## Be₂₂Re in Fd3̄m
r²SCAN results
average on-site force constant of Re: 314 N/m
average on-site force constant of Be: 151 N/m